DFT results

- monoclinic zirconia [P2₁/c], pair made of chlorine replacing oxygen and germanium replacing zirconium: HSE06 hybrid DFT (remark: shallow levels aren't counted) lowest charge at which the defect is stable -1 e
- Al₆Ba₂O₁₁ [Pnnm], diffusion of interstitial barium, ion charge: 2, path: the easiest: r²SCAN on a learned potential's paths activation energy for migration 1.86 eV
- Ca₂PdPtZn [Imm2], (010)-oriented surface, top layer Ca, then PdPtZn: r2SCAN meta-GGA perpendicular relaxation of the outermost calcium atoms away from the slab's central plane -0.14 angstrom
- Ca₃La₂Si₄ [P2₁/c], (111̄)-oriented surface, top layer half a layer of Ca, then La: r2SCAN meta-GGA surface energy γ̄ (mean of top and bottom surfaces) 0.95 J/m2, mean tensile surface stress averaged over in-plane directions 0.5 N/m
- Ag₂InO₄Sc [P3̄m1], nitrogen replacing oxygen, Wyckoff 2d, x = 1/3, y = 2/3, z = 0.41, equilibrium with the decomposition phases: r²SCAN with HSE06 band edges (remark: further charges may be stable) formation energy for E_F in the middle of the band gap 4.83 eV
- C18H10N4O4Zn [P-1], (01-1) surface, ending in H (out of OH) over H (out of ZnCH), C, C, H, half a plane of C, N, ZnC (out of ZnCH), C, O (out of OH) and N, from the bulk band edges: HSE06 hybrid DFT conduction band minimum below the vacuum level 2.9 eV
- β-Si3N4 [P63/m], Ge on Si's site next to Ti on Si's site: HSE06 hybrid DFT binding energy of the complex for E_F at the VBM (isolated defects minus complex) -0.02 eV, binding energy of the complex for E_F at midgap (isolated defects minus complex) -0.02 eV, binding energy of the complex for neutral pair from neutral constituents (isolated defects minus complex) -0.02 eV
- Ta6O13(TeO3)2 [P63/m], Sb on Te's site: HSE06 hybrid DFT (+3/+1) charge transition level above the VBM 1.49 eV, (+3/+1) charge transition level below the CBM 2.84 eV, (+1/-1) charge transition level above the VBM 2.13 eV, (+1/-1) charge transition level below the CBM 2.21 eV
- As₄Cu₂Mg₂Sr₃ [P3̄m1], (011̄1)-oriented surface, top layer Sr (out of SrAs), then Cu, As (out of SrAs) and As, from the bulk band edges: HSE06 hybrid DFT ionization potential (IP) 2.2 eV
- Be2Ge2As3P [C2], Be on Ge's site: r²SCAN with HSE06 band edges (remark: further charges may be stable) (0/-1) charge transition level above the VBM 0.04 eV, (0/-1) charge transition level below the CBM 1.29 eV, (-1/-2) charge transition level above the VBM 0.14 eV, (-1/-2) charge transition level below the CBM 1.19 eV
- Ba₄O₁₀Zr₃ [I4/mmm], nitrogen replacing oxygen, 4c position, (x, y, z) = (0, 0.5, 0), growth chemical potentials minimizing the defect's E_form: r²SCAN with HSE06 band edges (remark: further charges may be stable) formation energy for E_F in the middle of the band gap 1.51 eV
- B₂Mg₃MnO₈ [C2/m], (111)-oriented surface, top layer O, then half a layer of Mg₂B₂, O, O, O and MgMn, from the bulk band edges: r²SCAN+U ionization potential (IP) 7.0 eV